Calculated properties

DD-RSH-CAM run on In3AlAs4 in P-43m, Ir on In's site, an ordered alloy finished: shortest Ir–As separation, defect charge +2 = 2.37 angstrom, off-center displacement of Ir (charge state +2) = 0.02 angstrom, shortest Ir–As separation, defect charge +1 = 2.39 angstrom, off-center displacement of Ir (charge state +1) = 0.04 angstrom, shortest Ir–As separation, defect charge -1 = 2.40 angstrom, off-center displacement of Ir (charge state -1) = 0.25 angstrom
DD-RSH-CAM run on CuAu-ordered Ga0.5Al0.5As in P-4m2, point defect Ir_Ga, alloy with an ordered atomic arrangement finished: shortest Ir–As separation, defect charge -1 = 2.42 angstrom, off-center displacement of Ir (charge state -1) = 0.01 angstrom, shortest Ir–As separation, defect charge -2 = 2.40 angstrom, off-center displacement of Ir (charge state -2) = 0.16 angstrom